Simulation summary

We ran r2SCAN with HSE06 band edges on Sb_Ge in ordered Ge₀.₇₅Si₀.₂₅O₂ (space group P3₂21) (Wyckoff position 3a (0.27, 0, 2/3), under the growth conditions most favorable to the defect) and found that its midgap formation energy is 1.04 eV.
When S on N's site in zinc-blende GaN (space group F-43m) (in the growth that favours it most) is calculated with r2SCAN with HSE06 band edges (remark: further charges may be stable), the formation energy E_f of the defect with charge +1 for a Fermi level at the top of the valence band is -0.52 eV.
When glassy Fe₇₆Nb₁₀B₁₄ is calculated with DFT (r2SCAN) (remark: a learned potential made the glass; the density missed its lab check), the Young's modulus is 135.509 GPa, the mean coordination by solid-angle shells is 12.275 and the mean bond length by solid-angle shells is 2.549 Å.
We ran DFT (r2SCAN) on LiCa₂Rh₃ (space group R3̄m) and found that its light transmittance τv of a 10 nm layer is 20 %.
When RbCoRhSe₃ (space group P2₁/m) is calculated with r2SCAN shifted to the HSE06 gap, the absorption coefficient at 589 nm from direct transitions is 17 per μm.
When HfRhIrGa (space group I-4m2) is calculated with DFT (r2SCAN), the electric field gradient (EFG) Vzz at hafnium nuclei is -4.08 ×10²¹ V/m², the magnitude of the Hf quadrupole coupling constant is 333 MHz and the frequency of the uppermost Hf NQR line is 71.3 MHz.
When V_H in C₁₁H₁₃ClN₂O₂ (space group P2₁) (2a position, fractional coordinates 0.18, 0.02, 0.57, equilibrated with the crystal's decomposition phases) is calculated with r2SCAN+rVV10 with HSE06 band edges, the formation energy E_f of the defect with charge +1 for a Fermi level at the top of the valence band is 1.77 eV.
We ran HSE06 with spin–orbit coupling on SnI₂ (space group C2/m) and found that its S (undoped, highest-σ direction, 900 K) is -560 μV K⁻¹, its intrinsic thermopower along the second most conductive direction at 900 K is -152 μV K⁻¹ and its undoped Seebeck coefficient along the third-best conducting direction at 900 K is -387 μV K⁻¹.